Relaxed structures from a DFT study of these cases:
- N on O's site with added H near the interface of amorphous SiO2 on amorphous InGaZnO4
- N on O's site near the interface of amorphous SiO2 on amorphous InGaZnO4

They can include metastable forms and reference structures, such as a clean host or a free molecule. Learned potentials proposed many of the starting structures, and made any amorphous part.

A periodic cell (Ga20HIn20NO149Si35Zn20, charge +6), relaxed in r2SCAN:
246
Lattice="11 0 0 0 11 0 0 0 26.3236" pbc="T T T"
O 6.817 4.44 0.008
O 4.685 10.125 0.005
Si 9.372 10.089 0.157
O 7.714 9.976 0.322
O 1.531 7.282 0.42
O 6.722 1.772 0.473
Zn 8.855 2.023 0.53
Zn 0.352 5.651 0.472
O 2.075 2.318 0.624
O 4.619 3.539 0.633
O 1.919 10.082 0.618
Ga 6.199 0.025 0.7
O 9.984 0.475 0.753
In 5.296 5.653 0.848
O 9.418 6.004 0.905
O 9.98 8.888 1.104
O 6.273 7.602 1.21
In 1.203 0.725 1.639
In 8.354 7.575 1.582
Ga 0.804 8.554 1.607
Zn 2.977 3.526 1.912
O 9.021 3.206 2.09
O 1.023 4.563 2.057
Zn 5.134 8.8 2.441
O 5.908 10.639 2.485
O 3.185 8.369 2.609
O 4.344 5.333 2.661
Ga 10.662 3.522 2.796
O 0.255 7.351 3.006
O 0.683 9.986 3.012
O 3.001 0.34 3.133
O 0.376 1.879 3.133
Zn 7.795 2.38 3.215
O 5.979 2.635 3.475
O 8.129 8.473 3.47
Zn 1.078 5.736 3.598
Ga 2.457 9.697 3.633
Zn 3.85 6.891 3.711
O 3.26 3.015 3.763
Ga 5.418 4.348 3.824
Zn 7.389 10.229 3.769
In 4.753 1.036 3.925
O 6.964 5.432 3.918
O 8.49 0.875 4.25
In 10.572 0.408 4.35
O 5.251 8.09 4.418
O 10.502 4.335 4.537
In 9.996 8.102 4.456
O 2.47 6.114 4.888
Zn 6.942 7.271 4.85
Ga 2.363 2.27 5.131
In 8.505 4.822 5.189
O 6.094 10.81 5.194
O 2.513 9.214 5.433
O 9.959 9.865 5.532
O 4.835 4.546 5.571
O 1.05 1.092 5.668
O 8.736 6.842 5.657
O 3.739 1.228 5.91
O 7.509 3.174 5.958
O 0.209 7.437 6.131
Ga 2.003 7.557 6.061
Zn 5.119 9.243 6.057
In 7.448 1.065 6.193
Zn 0.035 3.844 6.417
Ga 3.265 5.074 6.398
O 1.956 3.661 6.553
Ga 5.841 3.716 6.894
In 2.184 10.776 6.91
O 6.421 8.091 7.056
O 9.546 4.845 7.285
O 3.001 6.69 7.326
Ga 9.971 6.688 7.336
Zn 10.498 9.393 7.278
O 5.967 1.946 7.537
O 4.25 10.097 7.627
Ga 4.481 0.934 7.737
N 10.163 2.233 7.666
O 6.704 5.152 7.745
O 8.2 10.777 7.668
O 10.685 1.174 7.948
O 4.11 4.157 7.983
Ga 7.644 9.025 8.039
O 9.274 8.173 8.205
O 1.176 9.469 8.168
O 2.704 1.317 8.416
O 9.085 2.449 8.358
Zn 5.801 6.8 8.419
Ga 2.602 3.158 8.507
Ga 8.088 4.253 8.583
O 0.438 6.294 8.623
O 0.805 3.49 9.194
Zn 9.044 0.512 9.257
In 2.323 7.041 9.336
O 4.373 7.666 9.468
O 4.936 0.66 9.722
O 6.84 3.337 9.775
Ga 10.809 5.047 9.761
O 6.962 9.172 9.772
H 0.676 2.858 9.929
Zn 5.02 4.357 9.862
In 4.817 9.579 9.874
O 8.976 5.111 9.963
Zn 1.004 9.693 10.105
Ga 6.369 1.612 10.2
O 3.404 3.124 10.296
O 6.203 6.056 10.483
O 10.3 10.604 10.532
O 3.417 5.687 10.58
O 7.873 0.737 10.793
O 2.87 10.118 10.842
In 3.053 1.162 10.871
O 1.377 8.014 11.014
Ga 7.879 5.937 11.288
In 8.42 9.536 11.265
O 9.849 2.675 11.406
O 0.608 5.133 11.391
Ga 4.721 6.772 11.392
Zn 2.466 4.311 11.535
O 8.872 7.417 11.741
Ga 10.615 1.03 11.84
O 1.284 1.785 11.832
O 5.896 2.184 11.969
In 7.952 2.755 12.129
O 4.839 8.542 12.059
In 0.288 6.97 12.47
O 7.524 4.722 12.639
Zn 10.777 3.943 12.705
In 2.777 9.056 12.826
O 3.624 1.21 12.922
O 4.531 5.741 13.069
O 9.887 0.019 13.191
O 7.651 9.497 13.178
Si 5.168 1.526 13.324
O 2.241 6.978 13.441
O 2.361 4.256 13.463
O 5.892 0.119 13.636
O 10.49 8.478 13.65
O 10.211 5.595 13.657
Zn 8.593 7.849 13.749
Ga 5.786 9.138 13.661
O 1.377 10.364 13.668
Si 3.094 5.669 13.94
In 1.975 2.039 14.001
O 8.286 2.066 14.113
O 10.892 2.633 14.103
In 5.963 4.507 14.085
Si 10.853 10.001 14.069
Zn 7.802 0.18 14.229
O 5.248 2.665 14.424
O 6.59 7.578 14.409
O 4.086 9.196 14.554
Si 9.549 2.591 15.043
Si 9.82 5.525 15.242
O 9.158 4.083 15.511
O 3.525 5.625 15.482
O 8.716 6.735 15.488
O 10.353 10.158 15.601
O 6.526 5.279 15.803
Si 7.051 6.768 15.765
O 2.196 2.069 15.956
O 0.134 5.728 16.116
Si 4.052 9.691 16.144
O 9.792 1.62 16.285
O 5.434 10.535 16.251
O 7.921 10.849 16.368
O 2.754 10.563 16.483
Si 9.545 0.067 16.669
O 4.452 3.704 17.006
Si 3.641 5.085 17.038
O 6.653 7.555 17.091
Si 2.478 1.042 17.155
O 4.183 8.463 17.159
Si 6.519 0.169 17.255
O 6.308 1.761 17.364
O 2.135 4.915 17.605
Si 0.631 5.514 17.648
Si 5.248 7.517 17.936
O 3.796 1.423 18.033
Si 4.986 2.524 17.962
O 4.516 6.087 17.961
O 1.221 0.993 18.159
O 9.928 10.753 18.176
O 0.647 6.991 18.297
O 10.586 4.55 18.429
O 6.514 10.479 18.704
Si 10.908 0.744 19.053
O 10.009 2.078 19.265
O 5.406 3.108 19.412
O 5.728 8.051 19.385
Si 10.31 3.595 19.717
O 2.663 8.076 19.658
Si 1.202 7.374 19.757
Si 5.903 9.586 19.92
O 3.145 4.033 20.308
O 0.305 0.06 20.443
O 4.392 9.971 20.372
O 0.205 8.412 20.489
O 0.655 3.484 20.59
Si 4.708 3.872 20.643
O 1.345 6.014 20.617
O 9.114 4.193 20.678
O 5.279 5.379 20.879
Si 3.366 8.839 20.911
Si 1.787 4.521 21.012
O 6.807 9.733 21.241
Si 0.637 9.746 21.311
O 2.202 9.615 21.722
O 4.07 7.68 21.833
O 4.894 3.043 22.028
Si 5.011 6.396 22.101
Si 8.791 4.001 22.247
O 7.47 3.131 22.516
O 6.464 6.952 22.541
O 1.959 4.487 22.615
O 6.076 0.851 22.725
O 10.83 9.832 22.692
Si 6.774 10.399 22.728
Si 6.071 2.433 22.942
O 10.108 3.37 22.944
O 8.891 8.067 23.045
O 8.548 5.411 23.149
O 8.332 10.654 23.117
O 4.363 5.509 23.342
Si 7.84 6.897 23.331
Si 9.457 9.553 23.427
Si 2.929 4.885 23.809
O 6.061 9.472 23.834
O 5.769 2.744 24.531
Si 10.521 3.278 24.496
O 2.237 6.12 24.633
O 0.703 2.199 24.726
O 2.996 3.529 24.744
O 2.854 8.863 24.937
O 7.492 6.906 24.957
O 9.804 9.673 25.008
O 2.91 0.72 25.087
O 10.81 4.75 25.166
Si 2.222 2.213 25.308
O 9.085 2.957 25.252
In 5.907 8.335 25.444
In 8.642 5.096 25.535
Si 2.686 7.353 25.553
Si 3.088 10.251 25.778
O 4.244 7.032 26.008
Si 5.92 3.063 26.093

A periodic cell (Ga20HIn20NO149Si35Zn20, charge +6), relaxed in r2SCAN:
246
Lattice="11 0 0 0 11 0 0 0 26.3236" pbc="T T T"
O 6.863 4.431 0.036
O 7.516 9.846 0.186
Si 9.183 10.033 0.188
O 1.503 7.32 0.407
O 6.676 1.778 0.467
Zn 8.879 2.02 0.496
Zn 0.405 5.62 0.479
O 2.174 2.338 0.608
O 4.621 3.605 0.556
O 1.916 10.135 0.585
Ga 6.145 0.041 0.676
In 5.304 5.672 0.804
O 9.469 5.917 0.936
O 9.58 0.362 0.998
O 9.848 8.802 1.065
O 6.304 7.537 1.268
Ga 0.679 8.58 1.531
In 8.36 7.395 1.702
In 1.712 0.767 1.841
Zn 3.047 3.659 1.877
O 9.146 3.179 2.079
O 1.118 4.57 2.079
Zn 5.177 8.772 2.454
O 5.927 10.627 2.469
O 3.281 8.23 2.579
O 4.425 5.252 2.665
Ga 10.762 3.504 2.825
O 0.761 9.954 2.931
O 0.24 7.371 3.001
Zn 7.868 2.378 3.134
O 3.136 0.083 3.24
O 0.514 1.852 3.166
O 6.074 2.612 3.494
O 8.159 8.46 3.492
O 3.302 2.718 3.574
Ga 2.467 9.451 3.634
Zn 1.031 5.75 3.66
Zn 3.935 6.805 3.734
Zn 7.405 10.21 3.729
Ga 5.595 4.351 3.8
In 4.818 1.017 3.937
O 7.105 5.439 3.887
In 10.505 0.293 4.066
O 8.498 0.859 4.209
O 10.572 4.39 4.529
In 10.004 8.03 4.524
O 5.288 8.061 4.459
O 2.53 6.082 4.871
Zn 6.971 7.268 4.858
Ga 2.403 2.254 5.062
In 8.616 4.846 5.246
O 6.149 10.789 5.19
O 2.499 9.071 5.447
O 4.874 4.473 5.509
O 10.096 9.856 5.452
O 1.053 0.954 5.613
O 8.678 6.891 5.722
O 3.708 1.158 5.885
O 7.571 3.205 5.985
O 0.205 7.172 6.096
Ga 1.981 7.433 6.106
Zn 5.195 9.241 6.076
In 7.482 1.089 6.153
O 1.969 3.624 6.254
H 0.528 1.274 6.377
Ga 3.296 4.984 6.358
Zn 0.163 4.13 6.709
Ga 5.872 3.7 6.878
In 2.324 10.623 6.906
O 6.41 8.134 7.172
Zn 10.31 9.673 7.322
O 9.488 4.975 7.356
O 2.944 6.545 7.378
O 5.983 1.919 7.467
Ga 9.979 6.802 7.468
N 10.041 2.387 7.611
O 4.311 10.117 7.642
O 8.307 10.792 7.622
O 10.604 1.3 7.745
Ga 4.471 0.983 7.766
O 6.628 5.171 7.765
O 4.061 4.027 7.918
Ga 7.612 9.09 8.133
O 1.061 9.539 8.098
O 9.262 8.299 8.242
O 2.671 1.297 8.369
O 9.076 2.54 8.44
Zn 5.782 6.828 8.488
Ga 2.51 3.138 8.562
Ga 8.034 4.344 8.644
O 0.796 3.762 8.686
O 0.328 6.49 8.822
Zn 9.01 0.605 9.254
In 2.31 6.967 9.4
O 4.319 7.71 9.489
O 4.934 0.709 9.741
O 6.734 3.381 9.745
Ga 10.844 4.958 9.736
Zn 4.96 4.347 9.786
O 6.983 9.322 9.861
In 4.823 9.609 9.941
O 8.989 5.108 10.021
Zn 1.005 9.674 10.04
Ga 6.354 1.664 10.284
O 3.33 3.105 10.295
O 10.318 10.675 10.414
O 6.278 6.194 10.488
O 3.517 5.63 10.56
O 7.901 0.834 10.827
O 2.857 10.134 10.837
In 3.011 1.167 10.892
O 1.407 8.058 11.068
Ga 7.922 5.982 11.331
O 0.667 5.111 11.352
Ga 4.76 6.773 11.413
In 8.486 9.647 11.356
O 9.874 2.748 11.469
Zn 2.506 4.298 11.573
Ga 10.603 1.075 11.744
O 8.934 7.466 11.778
O 1.286 1.726 11.94
O 5.922 2.236 12.031
O 4.822 8.553 12.072
In 7.998 2.81 12.23
In 0.237 6.954 12.421
O 7.476 4.769 12.664
Zn -0.001 3.9 12.782
In 2.736 9.035 12.817
O 3.641 1.219 12.924
O 9.892 10.917 13.006
O 4.488 5.759 13.075
O 7.641 9.501 13.243
Si 5.17 1.541 13.356
O 2.29 4.298 13.474
O 2.197 7.005 13.452
O 5.871 0.115 13.636
O 10.236 5.557 13.636
O 10.543 8.459 13.707
Ga 5.76 9.13 13.676
O 1.377 10.415 13.746
Zn 8.608 7.877 13.78
Si 3.037 5.689 13.946
Si 10.825 10.011 14.035
In 1.892 1.697 14.057
In 5.896 4.524 14.101
O 8.313 2 14.158
O 10.899 2.559 14.173
Zn 7.723 0.168 14.322
O 6.549 7.565 14.414
O 5.282 2.651 14.479
O 4.05 9.213 14.556
Si 9.552 2.58 15.09
Si 9.819 5.518 15.212
O 8.705 6.727 15.449
O 9.14 4.085 15.484
O 3.512 5.644 15.481
O 10.268 10.273 15.529
O 6.52 5.267 15.813
Si 7.039 6.757 15.758
O 2.206 2.029 15.974
O 0.111 5.731 16.115
Si 4.036 9.684 16.152
O 5.41 10.544 16.255
O 9.743 1.673 16.391
O 7.891 10.858 16.411
O 2.738 10.541 16.534
Si 9.511 0.104 16.697
O 4.411 3.705 17.001
Si 3.621 5.099 17.035
O 6.666 7.544 17.094
O 4.191 8.445 17.147
Si 2.478 1.029 17.199
Si 6.48 0.184 17.276
O 6.288 1.778 17.364
O 2.118 4.949 17.61
Si 0.605 5.523 17.648
Si 5.256 7.506 17.933
Si 4.968 2.543 17.963
O 4.519 6.079 17.961
O 3.797 1.424 18.064
O 1.225 0.992 18.206
O 9.945 10.732 18.176
O 0.591 6.998 18.303
O 10.584 4.528 18.42
O 6.471 10.497 18.72
Si 10.901 0.73 19.079
O 10 2.063 19.291
O 5.404 3.143 19.4
O 5.718 8.053 19.381
Si 10.319 3.585 19.718
O 2.62 8.074 19.662
Si 1.156 7.377 19.762
Si 5.869 9.585 19.925
O 3.149 4.072 20.315
O 4.355 9.962 20.367
O 0.277 0.045 20.473
O 0.166 8.407 20.518
O 0.67 3.472 20.584
Si 4.714 3.901 20.637
O 1.298 6.01 20.607
O 9.134 4.206 20.676
O 5.297 5.399 20.88
Si 3.336 8.829 20.914
Si 1.78 4.534 21.012
O 6.777 9.735 21.238
Si 0.611 9.734 21.346
O 2.179 9.597 21.741
O 4.061 7.676 21.825
O 4.905 3.058 22.013
Si 5.019 6.409 22.105
Si 8.806 4.006 22.241
O 7.49 3.121 22.487
O 6.473 6.963 22.546
O 1.949 4.533 22.616
O 6.058 0.859 22.725
O 10.819 9.832 22.735
Si 6.743 10.399 22.725
Si 6.083 2.443 22.92
O 10.125 3.377 22.94
O 8.556 5.412 23.149
O 8.89 8.079 23.113
O 8.305 10.658 23.1
O 4.369 5.517 23.341
Si 7.841 6.895 23.349
Si 9.435 9.582 23.463
Si 2.939 4.887 23.808
O 6.021 9.463 23.814
O 5.803 2.786 24.504
Si 10.536 3.277 24.491
O 3.005 3.507 24.696
O 2.27 6.092 24.694
O 0.703 2.193 24.752
O 2.811 8.865 24.903
O 2.915 0.721 25.025
O 7.487 6.878 24.974
O 9.754 9.787 25.045
O 9.093 2.955 25.234
O 10.831 4.746 25.164
Si 2.238 2.204 25.287
In 8.669 5.093 25.533
In 5.989 8.388 25.486
Si 2.694 7.373 25.564
Si 3.067 10.254 25.725
O 4.259 7.103 26.028
Si 5.937 3.086 26.067
O 4.643 10.142 26.315

A periodic cell (Ga20HIn20NO149Si35Zn20, charge +6), relaxed in r2SCAN:
246
Lattice="11 0 0 0 11 0 0 0 26.3236" pbc="T T T"
O 6.849 4.454 0.009
Si 9.415 10.079 0.167
Zn 8.973 1.995 0.406
O 1.551 7.294 0.417
O 7.757 9.995 0.35
O 6.768 1.79 0.525
Zn 0.387 5.659 0.471
O 2.089 2.324 0.61
O 1.941 10.096 0.615
Ga 6.225 0.028 0.68
O 10.052 0.463 0.743
O 4.665 3.539 0.654
In 5.323 5.665 0.849
O 9.446 6.005 0.905
O 10.02 8.883 1.111
O 6.285 7.619 1.198
In 8.379 7.583 1.563
Ga 0.853 8.557 1.635
In 1.259 0.737 1.668
Zn 2.969 3.567 1.889
O 9.09 3.187 1.954
O 1.083 4.589 2.041
Zn 5.111 8.826 2.42
O 5.894 10.675 2.466
O 3.145 8.409 2.594
O 4.352 5.359 2.654
Ga 10.683 3.555 2.754
Zn 7.812 2.293 2.939
O 0.261 7.391 3.037
O 0.682 10.017 3.031
O 3.008 0.341 3.137
O 0.436 1.932 3.154
O 8.123 8.463 3.443
O 6.122 2.658 3.689
O 3.403 2.957 3.694
Zn 0.986 5.732 3.66
Zn 3.809 6.924 3.681
Ga 2.446 9.716 3.675
Zn 7.375 10.206 3.72
Ga 5.37 4.365 3.843
In 4.76 1.057 3.93
O 6.955 5.412 3.977
O 8.464 0.866 4.144
In 10.553 0.444 4.33
O 10.515 4.452 4.417
O 5.235 8.105 4.383
In 9.979 8.15 4.468
Zn 6.909 7.267 4.842
O 2.453 6.184 4.867
Ga 2.339 2.265 5.032
H 7.016 3.001 4.985
In 8.617 4.915 5.162
O 6.09 10.774 5.164
O 2.543 9.219 5.464
O 9.88 9.925 5.538
O 1.052 1.06 5.634
O 4.803 4.569 5.597
O 8.702 6.927 5.678
O 7.617 3.123 5.775
O 3.714 1.224 5.883
Zn 5.076 9.24 6.045
Ga 1.971 7.579 6.085
In 7.475 0.969 6.153
O 0.172 7.491 6.168
O 1.936 3.682 6.251
Ga 3.174 5.071 6.343
Zn 0.134 3.915 6.809
In 2.175 10.817 6.917
Ga 5.641 3.765 7.036
O 6.354 8.079 7.075
O 9.478 4.892 7.256
Zn 10.464 9.433 7.273
O 5.963 1.98 7.368
O 2.9 6.638 7.351
Ga 9.944 6.739 7.403
O 4.26 10.132 7.631
Ga 4.48 0.978 7.721
N 10.06 2.227 7.651
O 6.681 5.134 7.717
O 8.122 10.78 7.7
O 10.581 1.174 7.956
O 4.003 4.141 8.01
Ga 7.578 9.024 8.045
O 9.225 8.237 8.222
O 1.143 9.519 8.158
O 8.963 2.448 8.324
O 2.711 1.343 8.414
Zn 5.778 6.801 8.461
Ga 2.514 3.163 8.639
Ga 8.031 4.252 8.621
O 0.775 3.69 8.77
O 0.3 6.425 8.759
Zn 9.009 0.508 9.274
In 2.274 6.986 9.37
O 4.319 7.67 9.483
O 4.945 0.703 9.706
O 6.709 3.328 9.719
Ga 10.828 4.945 9.746
O 6.91 9.168 9.782
In 4.772 9.603 9.832
Zn 4.96 4.347 9.936
O 8.967 5.049 9.984
Zn 0.987 9.665 10.095
Ga 6.371 1.612 10.294
O 3.347 3.108 10.37
O 6.207 6.081 10.474
O 10.27 10.568 10.529
O 3.433 5.658 10.594
O 7.881 0.732 10.832
O 2.856 10.113 10.837
In 3.021 1.147 10.9
O 1.395 8.019 11.064
Ga 7.879 5.908 11.298
In 8.399 9.499 11.251
O 0.621 5.086 11.374
Ga 4.716 6.79 11.394
O 9.84 2.678 11.486
Zn 2.472 4.309 11.611
O 8.88 7.387 11.745
Ga 10.566 1.009 11.811
O 1.269 1.652 11.948
O 5.924 2.192 12.035
O 4.825 8.547 12.076
In 7.981 2.771 12.272
In 0.266 6.926 12.455
O 7.454 4.732 12.66
Zn 10.946 3.873 12.778
In 2.765 9.033 12.831
O 3.654 1.147 12.937
O 4.488 5.762 13.075
O 7.65 9.467 13.17
O 9.89 10.996 13.205
Si 5.178 1.504 13.374
O 2.288 4.307 13.504
O 2.204 7.012 13.489
O 5.923 0.106 13.681
O 10.222 5.54 13.653
Zn 8.592 7.83 13.748
O 10.505 8.458 13.652
Ga 5.78 9.131 13.674
O 1.381 10.365 13.77
Si 3.05 5.689 13.965
In 1.885 1.655 14.055
In 5.875 4.518 14.114
Si 10.832 9.975 14.095
Zn 7.836 0.14 14.242
O 8.297 2.033 14.21
O 10.914 2.573 14.186
O 6.582 7.579 14.44
O 5.253 2.646 14.469
O 4.076 9.204 14.568
Si 9.574 2.568 15.117
Si 9.841 5.507 15.239
O 3.556 5.628 15.493
O 8.729 6.717 15.468
O 9.193 4.069 15.559
O 10.329 10.136 15.624
O 6.547 5.258 15.807
Si 7.067 6.748 15.773
O 2.245 1.997 15.962
O 0.152 5.75 16.11
Si 4.062 9.662 16.168
O 5.429 10.525 16.281
O 9.804 1.598 16.364
O 7.924 10.826 16.399
O 2.76 10.511 16.555
Si 9.541 0.042 16.713
O 4.45 3.687 17.021
Si 3.655 5.078 17.048
O 6.695 7.514 17.121
Si 2.499 1.006 17.199
O 4.22 8.416 17.154
Si 6.522 0.159 17.274
O 6.315 1.752 17.383
O 2.145 4.921 17.609
Si 0.642 5.52 17.641
Si 4.995 2.515 17.981
O 4.542 6.058 17.985
Si 5.282 7.485 17.952
O 3.811 1.409 18.074
O 1.233 0.982 18.191
O 9.943 10.724 18.216
O 0.651 6.988 18.31
O 10.596 4.543 18.407
O 6.532 10.47 18.724
Si 10.915 0.736 19.078
O 10.018 2.074 19.277
O 5.423 3.106 19.428
O 5.747 8.037 19.4
Si 10.324 3.598 19.701
O 2.675 8.079 19.657
Si 1.214 7.377 19.764
Si 5.923 9.572 19.932
O 3.169 4.046 20.329
O 4.413 9.964 20.378
O 0.31 0.07 20.478
O 0.221 8.42 20.497
O 0.674 3.496 20.568
O 1.363 6.025 20.636
Si 4.733 3.876 20.657
O 9.124 4.207 20.652
O 5.314 5.38 20.89
Si 3.381 8.838 20.911
Si 1.801 4.527 21.017
Si 0.657 9.748 21.326
O 6.827 9.719 21.254
O 2.224 9.619 21.726
O 4.079 7.677 21.835
O 4.922 3.053 22.048
Si 5.026 6.399 22.105
Si 8.812 4.019 22.223
O 7.503 3.134 22.511
O 1.966 4.478 22.624
O 6.467 6.97 22.564
O 6.109 0.857 22.716
O 10.865 9.82 22.716
Si 6.807 10.406 22.729
Si 6.107 2.437 22.946
O 10.155 3.413 22.895
O 8.905 8.073 23.032
O 8.562 5.422 23.132
O 8.368 10.664 23.11
O 4.375 5.51 23.343
Si 7.858 6.904 23.329
Si 9.479 9.551 23.429
Si 2.942 4.888 23.81
O 6.101 9.499 23.857
Si 10.557 3.306 24.446
O 5.822 2.724 24.549
O 2.249 6.127 24.628
O 0.727 2.219 24.695
O 3.026 3.537 24.751
O 2.876 8.868 24.934
O 7.522 6.912 24.959
O 9.812 9.655 25.012
O 2.927 0.726 25.075
O 9.099 2.971 25.162
O 10.832 4.76 25.158
Si 2.24 2.218 25.298
In 5.914 8.324 25.43
In 8.674 5.103 25.531
Si 2.7 7.359 25.549
Si 3.104 10.259 25.773
O 4.258 7.029 26.002
Si 5.962 3.071 26.106
O 4.706 10.132 26.319

A periodic cell (Ga20HIn20NO149Si35Zn20, charge +6), relaxed in r2SCAN:
246
Lattice="11 0 0 0 11 0 0 0 26.3236" pbc="T T T"
O 4.655 10.2 0.013
Si 9.273 10.073 0.1
O 7.622 10.033 0.217
Zn 0.418 5.666 0.341
O 1.536 7.358 0.43
O 6.662 1.828 0.465
Zn 8.737 2.074 0.473
O 2.018 2.296 0.546
O 9.88 0.496 0.643
O 4.578 3.623 0.577
O 1.898 10.162 0.593
Ga 6.145 0.087 0.718
In 5.313 5.715 0.832
O 9.478 5.983 0.856
O 9.9 8.941 1.114
O 6.353 7.631 1.212
In 0.912 0.771 1.426
Ga 0.75 8.624 1.579
In 8.419 7.479 1.662
Zn 2.956 3.503 1.816
O 1.074 4.605 1.918
O 9.07 3.141 2.061
Zn 5.248 8.79 2.49
O 5.981 10.654 2.514
O 3.28 8.504 2.606
Ga 10.709 3.587 2.716
O 4.447 5.453 2.664
O 0.704 10.096 2.929
O 0.238 7.452 2.99
O 0.471 1.927 3.115
Zn 7.819 2.462 3.256
O 3.032 0.485 3.366
O 5.983 2.645 3.469
Zn 1.099 5.814 3.458
O 8.147 8.423 3.499
Ga 2.456 9.772 3.612
O 3.223 3.202 3.681
Zn 3.861 6.973 3.706
Ga 5.415 4.368 3.807
Zn 7.5 10.203 3.809
O 7.045 5.375 3.934
In 4.947 0.954 4.024
O 8.517 0.908 4.242
In 10.57 0.418 4.335
O 10.575 4.538 4.321
In 9.99 8.05 4.528
O 5.307 8.1 4.452
Ga 2.367 1.911 4.605
O 2.465 6.204 4.81
Zn 6.943 7.182 4.886
H 1.256 4.194 5.211
In 8.66 4.793 5.181
O 6.223 10.749 5.254
O 2.46 9.235 5.407
O 9.931 9.865 5.511
O 1.075 1.048 5.611
O 4.864 4.627 5.563
O 8.726 6.817 5.724
O 3.759 1.258 5.862
O 7.545 3.181 5.915
O 1.702 3.891 6.028
Ga 1.988 7.569 6.046
Zn 5.154 9.221 6.098
In 7.52 1.082 6.237
O 0.192 7.438 6.201
Ga 3.228 5.039 6.337
Ga 5.856 3.707 6.82
In 2.196 10.805 6.906
Zn 0.142 3.892 7.125
O 6.418 8.047 7.103
O 9.457 4.841 7.341
O 2.942 6.641 7.307
Zn 10.495 9.404 7.268
Ga 9.955 6.69 7.432
O 5.975 1.97 7.492
O 4.273 10.13 7.614
Ga 4.473 0.989 7.711
N 10.121 2.167 7.728
O 8.196 10.76 7.694
O 3.908 4.05 7.882
O 6.583 5.051 7.894
O 10.646 1.101 7.972
Ga 7.631 9.017 8.061
O 9.272 8.207 8.242
O 1.173 9.501 8.152
O 2.721 1.31 8.437
O 9.043 2.377 8.425
Zn 5.805 6.802 8.484
Ga 8.053 4.208 8.669
O 0.348 6.297 8.731
Ga 2.604 3.116 8.788
O 0.853 3.603 8.926
Zn 9.033 0.448 9.303
In 2.307 6.942 9.337
O 4.336 7.66 9.484
O 4.953 0.658 9.743
Zn 5.087 4.348 9.821
Ga 10.855 4.905 9.837
O 6.944 9.158 9.789
In 4.798 9.578 9.848
O 6.828 3.276 9.854
O 8.999 5.029 10.033
Zn 1.016 9.636 10.089
Ga 6.383 1.552 10.336
O 3.499 3.063 10.437
O 3.51 5.606 10.531
O 6.254 6.096 10.499
O 10.312 10.548 10.555
O 7.91 0.686 10.864
O 2.87 10.073 10.872
In 3.075 1.103 10.96
O 1.403 7.963 11.013
Ga 7.912 5.91 11.331
In 8.429 9.48 11.27
O 0.708 5.074 11.416
Ga 4.743 6.763 11.398
O 9.898 2.677 11.492
Zn 2.59 4.306 11.636
Ga 10.602 1.001 11.824
O 8.929 7.382 11.762
O 1.315 1.632 11.97
O 5.954 2.139 12.079
O 4.854 8.523 12.088
In 8.01 2.792 12.216
In 0.288 6.925 12.454
O 7.474 4.732 12.686
Zn 0.035 3.865 12.816
In 2.8 9.028 12.852
O 3.686 1.082 12.992
O 4.5 5.741 13.078
O 7.68 9.444 13.185
O 9.922 10.987 13.222
Si 5.209 1.469 13.418
O 2.309 4.31 13.519
O 2.228 7.016 13.483
O 10.237 5.531 13.643
O 5.957 0.074 13.729
O 10.535 8.442 13.673
Ga 5.806 9.113 13.693
Zn 8.621 7.82 13.771
O 1.403 10.346 13.803
Si 3.067 5.694 13.978
In 1.902 1.6 14.082
In 5.896 4.484 14.118
Si 10.85 9.96 14.118
Zn 7.879 0.141 14.221
O 8.32 2.037 14.171
O 10.944 2.551 14.195
O 5.255 2.624 14.501
O 6.592 7.562 14.454
O 4.094 9.192 14.584
Si 9.586 2.556 15.098
Si 9.852 5.493 15.228
O 3.559 5.654 15.508
O 8.736 6.696 15.472
O 9.209 4.056 15.55
O 10.324 10.116 15.642
O 6.546 5.241 15.815
Si 7.074 6.728 15.783
O 2.244 1.986 15.981
O 0.168 5.744 16.09
Si 4.066 9.657 16.181
O 9.803 1.587 16.349
O 5.415 10.542 16.301
O 7.917 10.83 16.406
O 2.756 10.496 16.569
Si 9.533 0.038 16.718
O 4.425 3.687 17.018
Si 3.653 5.091 17.058
O 6.711 7.494 17.135
Si 2.499 0.993 17.215
O 4.237 8.409 17.162
Si 6.519 0.173 17.28
O 6.312 1.767 17.394
O 2.143 4.954 17.623
Si 0.638 5.548 17.631
Si 4.981 2.521 17.979
O 4.553 6.054 18.001
Si 5.297 7.479 17.962
O 3.811 1.401 18.083
O 1.234 0.973 18.208
O 9.932 10.739 18.226
O 0.628 7.032 18.267
O 10.588 4.582 18.404
O 6.529 10.481 18.728
Si 10.901 0.76 19.079
O 10.014 2.107 19.248
O 5.383 3.128 19.425
O 5.749 8.046 19.408
O 2.644 8.119 19.631
Si 10.299 3.63 19.689
Si 1.179 7.427 19.724
Si 5.91 9.586 19.931
O 3.114 4.082 20.322
O 4.397 9.976 20.369
O 0.275 0.12 20.498
O 0.188 8.473 20.456
O 0.626 3.541 20.592
Si 4.675 3.894 20.645
O 9.079 4.222 20.624
O 1.311 6.071 20.592
O 5.269 5.388 20.891
Si 3.35 8.86 20.895
Si 1.753 4.586 21.008
O 6.807 9.746 21.255
Si 0.627 9.781 21.315
O 2.194 9.644 21.71
O 4.029 7.687 21.816
O 4.837 3.05 22.027
Si 4.983 6.418 22.096
Si 8.749 4.019 22.188
O 7.421 3.16 22.456
O 6.431 6.985 22.529
O 1.909 4.593 22.617
O 6.066 0.874 22.727
O 10.83 9.83 22.706
Si 6.762 10.421 22.733
Si 6.038 2.458 22.918
O 10.057 3.362 22.879
O 8.869 8.075 22.965
O 8.519 5.424 23.099
O 8.323 10.666 23.131
O 4.338 5.539 23.345
Si 7.821 6.913 23.288
Si 9.437 9.542 23.397
Si 2.905 4.921 23.81
O 6.032 9.495 23.828
Si 10.488 3.288 24.423
O 5.756 2.792 24.506
O 0.662 2.197 24.657
O 2.963 3.531 24.689
O 2.258 6.125 24.722
O 7.512 6.931 24.922
O 2.845 8.905 24.93
O 2.89 0.738 25.002
O 9.757 9.59 24.992
O 10.798 4.766 25.066
Si 2.186 2.214 25.23
O 9.059 2.989 25.202
In 8.641 5.128 25.483
In 5.991 8.412 25.48
Si 2.715 7.411 25.578
Si 3.076 10.3 25.755
O 4.278 7.126 26.025
Si 5.885 3.123 26.063
O 6.817 4.474 26.316
